Cs2CaGeCl6 (space group Fm-3m) / optB88-vdW (remark: doubtful: it includes the strain energy of another functional's geometry) / formation enthalpy -2.09 eV per atom